Task: estimate the r2SCAN on HSE06 geometries result for F on O's site in rutile TiO2 (P42/mnm) (charge 0, spin 1/2, about Cs symmetry, nucleus: O with 3 Ti at 1.88 to 2.02 Å, 2.02 Å from the atom with the most spin) (remark: in a test radical the isotropic part was over 25% off the all-electron value).
Answer: isotropic ¹⁷O hyperfine constant A_iso 5.06 MHz and ¹⁷O anisotropic HFCC A_aniso (A∥ = A_iso + 2A_aniso) -2.58 MHz

Q: What does PBEsol on HSE06 geometries give for interstitial H (charge +1; 1.2 Å into the amorphous Al2O3 from the interface; nearest its centre are H at 0.0 Å, O at 1.0 Å and O at 2.2 Å) in a stack of all-amorphous Al2O3-on-In3GaZn2O8 stack (remark: atoms' shifts narrowly missed their lab check; one small model of the interface; includes a wider rearrangement of the stack)?
A: The initial-state O 1s binding energy shift due to the defect, for a single atom 3.3 Å from the defect centre is 0.12 eV, the initial-state O 1s BE shift due to the defect for the atom with the lower of 2 distinct values 3.4 Å from its center is 0.07 eV, the initial-state O 1s core-level shift (CLS) in binding energy due to the defect for a single atom at 3.4 Å from its centre (higher in value of 2 inequivalent sites there) is 0.21 eV and the initial-state Al 2p binding energy shift due to the defect, for a single atom 3.4 Å from the defect centre is 0.15 eV.

Q: What does DFT-LDA give for t-phase (P42/nmc) ZrO2 with Sn dopants on 3.12% of cation sites and non-charge-compensating vacancies on 3.12% of O sites (cell and ions relaxed to zero stress, single Zr31SnO62 SQS cell) (remark: the same calculation in r2SCAN+rVV10 missed its lab check)?
A: The total energy relative to the ferroelectric orthorhombic phase (Pca21) is -11.9 meV per formula unit.

Q: What does transition-state theory on optB88-vdW//r2SCAN+rVV10 give for bis(ethylcyclopentadienyl)ruthenium adsorbed on a full inhibitor layer of trimethoxy(phenyl)silane (bound by SiPh(OMe)3 → SiC8H11O2* + CH3O*; 1.1 per nm²) on bare TiN(100) surface (1.78 nm² supercell) (remark: not checked against measurements; with estimated vibrations)?
A: The Arrhenius activation energy of molecular desorption at 250 °C is 1.07 eV, the common logarithm of k_des in s⁻¹ for the molecularly adsorbed species leaving intact at 150 °C is 5.5, the common logarithm of k_des in s⁻¹ for the molecularly adsorbed species leaving intact at 250 °C is 8.0 and the common logarithm of k_des in s⁻¹ for the molecularly adsorbed species leaving intact at 350 °C is 9.6.

Q: What does ωB97M-V//PBE0-D3(BJ) give for the gas-phase reaction RuCpEt(CO)2 + SiH4 → RuCpH(CO)2 + SiH3Et (remark: not checked against measurements)?
A: The 298 K reaction enthalpy is -65.8 kJ mol⁻¹, the reaction Gibbs free energy at 298 K and 1 bar is -75 kJ mol⁻¹, the reaction Gibbs free energy at 500 K and 1 bar is -82 kJ mol⁻¹ and the reaction Gibbs free energy at 700 K and 1 bar is -89 kJ mol⁻¹.

Q: What does transition-state theory on r2SCAN+rVV10 give for the reaction SiMe3(NMe2) → C5H14NSi* + H* (by C-H scission; SiMe3(NMe2) = (dimethylamino)trimethylsilane) on H/Ru(0001) (θ = 1 ML, fcc hollows) (in-plane cell area 1.01 nm², pressure of the gas 10 Pa) (remark: this method missed its lab check on sticking probabilities; a structure isn't fully relaxed; another reaction may be faster; assumes that the H is carried off; the saddle may be that of another motion)?
A: The base-10 logarithm of the per-site net rate in s⁻¹ at 150 °C, assuming no competing reactions is -8.5, the base-10 logarithm of the per-site net rate in s⁻¹ at 250 °C, assuming no competing reactions is -7.1, the base-10 logarithm of the per-site net rate in s⁻¹ at 350 °C, assuming no competing reactions is -6.0 and the base-10 logarithm of the per-site net rate in s⁻¹ at 450 °C, assuming no competing reactions is -5.3.

Task: estimate the LAK on r2SCAN geometries result for a Zn atom (bonded to 4 O; 2.46 Å from the defect) at an O vacancy holding one H (charge -1; as H on metal; the missing O was bonded to 2 In and 1 Zn; nearest metals In at 1.6 Å, In at 1.8 Å, Zn at 2.2 Å, Zn at 2.6 Å and In at 3.4 Å) in amorphous InGaZnO4 of low density (5.24 g/cm³) (remark: such values missed their lab check; a learned potential made the glass; metals trap two of the electrons, and in HSE06 such forms are almost never as stable as charge +1).
Answer: ⁶⁷Zn NQCC (C_Q) 20.7 MHz

Q: What does r2SCAN on HSE06 geometries give for the C_i defect in 4H-silicon carbide (4H polytype, charge 0, spin 1, about Cs symmetry, nucleus: C with 4 Si at 1.85 to 1.91 Å, 3.75 Å from the atom with the most spin, mean of 4 alike) (remark: in a test radical the isotropic part was over 25% off the all-electron value)?
A: The A_iso(¹³C) is 18.1 MHz and the anisotropic ¹³C HFC A_aniso (A∥ = A_iso + 2A_aniso) is 1.61 MHz.

Q: What does optB86b-vdW on r2SCAN geometries give for Ni impurity in titanium carbide (TiC) (Fm-3m, #225) (chemical-potential range limited by precipitation of the pure elements or by vacancies forming spontaneously, without other compounds as competing phases) (remark: not checked against measurements)?
A: The equilibrium activation energy for diffusion by the interstitial mechanism, relative to its most stable site (Ti-rich limit) is 3.90 eV and the equilibrium activation energy for diffusion by the interstitial mechanism, relative to its most stable site (C-rich limit) is 3.63 eV.

Q: What does RPBE give for the Si adatom on the mixed Pd/Si-terminated Pd2Si(10-10) surface (Fe2P structure) (lowest-energy termination, no surface reconstruction) (remark: the same calculation in r2SCAN missed its lab check on pure metals' adatoms; the crystal distorts easily, so it may depend on the cell)?
A: The migration energy barrier in the [001] direction is 0.60 eV, the activation energy for diffusion along [001] (formation + migration), stoichiometric crystal at 300 °C is 1.29 eV, the ΔE_mig (∥ [001], relative to lowest metastable state on path) is 0.43 eV, the migration barrier across [001] is 0.81 eV and the diffusion activation energy Q = E_f + Em across [001], stoichiometric crystal at 300 °C is 1.50 eV.

Task: estimate the PBEsol on r2SCAN geometries result for substitutional magnesium on an titanium site in a-TiSi (site average) (remark: not checked against measurements; a learned potential made the glass; some hops differ from the host atom's; sites were chosen for an easy hop of the host's atom).
Answer: Eb(solute–V_Ti), neighbouring pair, positive for attraction 0.25 eV and vacancy-mechanism activation energy referenced to Ti self-diffusion, ΔEm − Eb with Eb positive for attraction -0.73 eV

Q: What does r2SCAN meta-GGA give for an O vacancy (charge +1; the missing O was bonded to 3 In; nearest metals In at 2.0 Å, In at 2.0 Å, In at 2.2 Å, Zn at 3.2 Å and Zn at 3.2 Å) in amorphous indium-zinc oxide (1:5 In:Zn) (remark: not checked against measurements; a learned potential made the glass; it may ionize in a larger cell; this form is never the stable one in HSE06)?
A: The rms EPR linewidth ΔB_rms (whole pattern, In, Ga and H hyperfine structure) is 237.4 mT, the root-mean-square width of the entire electron spin resonance spectrum arising from indium, gallium and hydrogen hyperfine interactions (neglecting the nucleus that broadens it most) is 47.9 mT and the spin participation number divided by the number of atoms in the cell (N ≈ 150) is 0.087.

Q: What does rev-vdW-DF2//PBE0-D3(BJ) give for the gas-phase reaction Ta((CH3)3CN)(N(CH3)2)3 → TaH((CH3)3CN)(N(CH3)2)2 + CH3NCH2 (remark: the same calculation in ωB97M-V missed its lab check on main-group barriers; the saddle lies below the separated products)?
A: The activation enthalpy at 298 K (one step) is 172.5 kJ mol⁻¹.

Task: estimate the B2GP-PLYP-D3(BJ)//ωB97X-D3(BJ) result for the gas-phase reaction e + CH2FBr → CH2Br + F⁺ + 2e (remark: this method's mean absolute error is over its lab check's limit).
Answer: thermodynamic threshold (T = 0 K) 21.96 eV

Task: estimate the r2SCAN+rVV10 result for a gain peak (mostly the antisymmetric deformation of CH3 bonded to Si) in the infrared difference spectrum (after less before, reacting groups only, field normal to the surface, 20 cm-1 line width) of the step N-H* + SiMe3Cl → N-SiMe2Cl* + CH4 on β-Si3N4(0001) with 6.0 NH2/nm² and 6.0 NH/nm² (cell area 1.5 nm²) (remark: not checked against measurements; the product may have lower forms).
Answer: ΔIIR gained per cell (equal-height single line) 5.4 km/mol

Q: What does r2SCAN+rVV10 with HSE06 band edges give for the Fe_i defect in GeAsSe (Pnna, #52) (remark: a lower state may be missing; less sure for a partly filled d or f shell)?
A: The charge-state transition level (1+/2+) referenced to the VBM is 0.74 eV, the charge-state transition level (1+/2+) under the CBM is 1.53 eV, the charge-state transition level (0/1+) referenced to the VBM is 1.53 eV, the charge-state transition level (0/1+) under the CBM is 0.73 eV, the charge-state transition level (1-/0) referenced to the VBM is 2.17 eV and the charge-state transition level (1-/0) under the CBM is 0.10 eV.

Q: What does CCSD(T)//ωB97X-D3(BJ) give for the reaction PbCl4(g) → PbCl3(g) + Cl(g) (remark: not checked against measurements)?
A: The bond strength (BDE, 0 K) is 2.58 eV.

Q: What does scalar-relativistic LDA give for a two-atom system of uncharged Zn and Re in free space (lowest state identified, atoms colliding head-on, vs. initial relative kinetic energy) (remark: not checked against measurements)?
A: The r_min at 300 eV is 0.873 Å, the r_min at 1000 eV is 0.656 Å and the r_min at 3000 eV is 0.4821 Å.

Q: What does r2SCAN+rVV10 give for P21/c-phase Hf0.5Zr0.5O2 doped with magnesium (3.12% of cations), with oxygen vacancies on 1.56% of oxygen sites for charge compensation and on another 3.12% without compensation (cell and ions relaxed to zero stress, single Zr16Hf15MgO61 SQS cell)?
A: The effective coordination of Mg atoms is 5.8, the average bond distance of Mg to its bonded neighbors is 2.128 Å, the effective coordination of Hf atoms is 6.5, the average bond distance of Hf to its bonded neighbors is 2.119 Å, the effective coordination of Zr atoms is 6.4 and the average bond distance of Zr to its bonded neighbors is 2.137 Å.

Q: What does ωB97M-V//ωB97X-D3(BJ) give for the gas-phase dissociation FeCp(SiH3)(CO)⁺ (rearranged) → Fe(SiH3)(CO) + Cp⁺ (remark: not checked against measurements; a ground state's spin is unsure)?
A: The 0 K dissociation energy is 4.61 eV.

Q: What does B2GP-PLYP-D3(BJ)//ωB97X-D3(BJ) give for the gas-phase dissociative ionization e⁻ + MgH(tBu) → Mg(tBu)⁺ + H + 2 e⁻ (remark: not checked against measurements)?
A: The thermodynamic threshold (T = 0 K) is 8.90 eV.

Task: estimate the rev-vdW-DF2 result for the reaction cyclo[C(CCH)CHCHCHCHCH]* → cyclo[C(CCH)CCHCHCHCH]* + H* on Mo(110) precovered with 10.7 O per nm² (1.12 nm² cell) (remark: this method missed its lab check on clean surfaces' barriers; the layer has a lower arrangement that the search missed; the layer rearranges into a higher form than its reference, and a lower one may exist).
Answer: ETS(covered) − ETS(clean), both relative to the gas phase 2.28 eV

Task: estimate the rev-vdW-DF2 result for 1L-ZrSe2 on polar 1L-In2S3 (α-In2Se3 type) ((1×1) on (1×1), polar sheet strained to be commensurate, its out-of-plane polarisation away from the ZrSe2 stacked on its six-fold coordinated side) (remark: not checked against measurements; rough, as the gap is nearly or fully closed).
Answer: interlayer binding energy 19.20 meV Å⁻² and spacing of the atomic planes bounding the van der Waals gap 2.920 Å

Q: What does LAK on r2SCAN geometries give for a Ga atom (bonded to 4 O; 2.82 Å from the defect) at an O vacancy holding two H (charge +2; as one H on metal and a hydroxyl; the missing O was bonded to 3 Ga; nearest metals Ga at 1.6 Å, Ga at 2.0 Å, Ga at 2.7 Å, Ga at 3.4 Å and Ga at 3.4 Å) in amorphous gallium-zinc oxide (2:1 Ga:Zn) (remark: such values missed their lab check; a learned potential made the glass; includes a lasting rearrangement of the glass; the sign means little, as η is near 1)?
A: The ⁷¹Ga quadrupole coupling constant (C_Q) is 27.1 MHz.

Q: What does r2SCAN meta-GGA give for a freestanding 1.78 nm thick membrane with (101) surface orientation, made of tungsten disilicide (WSi2) (I4/mmm, #139) (18 atomic planes, both surfaces ending in Si 0.99 Å above the adjacent W plane as cut)?
A: The density of states at the Fermi level is 0.371 states/(eV atom).

Task: estimate the r2SCAN on r2SCAN+rVV10 geometries result for the adsorbed product of the step MoOCl4 → MoOCl3* + Cl* on bare W(110) (coverage 0.88 per nm²) (remark: not fully relaxed in its magnetic state; the product may have lower forms).
Answer: work function of the adsorbate-covered surface 4.57 eV

Task: estimate the DFT (PBEsol) result for the band of the rock of SiH2 bonded to two Si (mixed with the rock of GeH2 bonded to two Si; one mode per cell) at the reacting site before the step H* + H* → H2(g) (with both atoms from the first of two neighbouring top atoms that aren't dimerised (SiH-H and GeH-H); each site atom also has an outer H) on Si(001)-(2×1) surface covered with adsorbed hydrogen (cell area 2.4 nm²) (remark: less sure, as it couples to atoms that were held).
Answer: harmonic frequency 380 cm-1

Task: estimate the r2SCAN+rVV10 result for aminated monoclinic HfO2(001), with 3.8 bridging NH2 and 3.8 bridging OH per nm², after replacing 1.9 NH2 per nm² by Br (1.05 nm² surface cell) (remark: a rebuilt layer, which a real surface needn't reach; the starting surface has a lower form).
Answer: number of broken back bonds per cell 2

Q: What does rev-vdW-DF2 give for an antiparallel bilayer of WSe2 in AbA CbC stacking (stacking written from the bottom layer up, anion sites capitalized) (remark: not checked against measurements)?
A: The VB edge position relative to E_vac on the upper side is -5.283 eV and the conduction band edge with respect to the vacuum level above the slab is -3.861 eV.

Task: estimate the PBE0-D3(BJ)//ωB97X-D3(BJ) result for the gas-phase dissociative electron attachment e⁻ + IrMeCl3 → IrCl3 + CH3⁻ (remark: not checked against measurements).
Answer: thermodynamic threshold (T = 0 K) 2.34 eV

Task: estimate the rev-vdW-DF2 result for the reaction cyclo[CH2CH2CH2CHCH]* → cyclo[CH2CH2CHCHCH]* + H* on Cu(111) (remark: this method missed its lab check).
Answer: Ea from the adsorbed reactant 1.18 eV and energy of the activated complex relative to the reactant in the gas phase 0.59 eV

Task: estimate the ωB97M-V//ωB97X-D3(BJ) result for the gas-phase dissociation ZrCp⁻ → Zr⁻ + Cp (remark: not checked against measurements; spin-contaminated; an atom's spin-orbit lowering may be too small).
Answer: 0 K dissociation energy 4.34 eV